Crystal; Space group; Case; Method; Remark; Result
Sc2ZnAl3; P63/mmc; (10-10) surface, 13.8 Å film; SG4; -; mean density of states in a window of roughly ±0.2 eV centred on E_F 0.801 states/eV per atom
(010) Pt4Pd3 surface; Immm, no. 71; 7.8 Å film; DFT (PBEsol); -; mean density of states in a window of roughly ±0.2 eV centred on E_F 1.799 states/eV per atom
(110) Zr2N surface; I4_1/amd, no. 141; 7.9 Å film; DFT (PBEsol); -; mean density of states in a window of roughly ±0.2 eV centred on E_F 0.749 states/eV per atom
(110) Sc4ZrRh5 surface; P4/mmm, no. 123; 9.1 Å film; BEEF-vdW; doubtful; mean density of states in a window of roughly ±0.2 eV centred on E_F 0.653 states/eV per atom
Y2Zn2Al; -; (100) surface slab, about 10 Å thick (on the ordered crystal's own axes), with Gd for the outermost Y; HSE06 hybrid DFT; -; "mean density of states in a window of roughly ±0.2 eV centred on E_F 0.564 states/eV per atom; DOS spin polarization near E_F -12.27 %; maximum atom-resolved spin moment 7.346 μ_B"
(101) Zr4CuAs surface; P4/mcc, no. 124; 4.1 Å film; r2SCAN+SOC; -; mean density of states in a window of roughly ±0.2 eV centred on E_F 1.047 states/eV per atom
FeCu2Al4; I4/mmm, no. 139; -; mTASK; -; mean density of states in a window of roughly ±0.2 eV centred on E_F 0.418 states/eV per atom
V2MoAu; P4/mmm; (110) surface, 6.6 Å film; r2SCAN+D3(BJ)+SOC; -; mean density of states in a window of roughly ±0.2 eV centred on E_F 1.067 states/eV per atom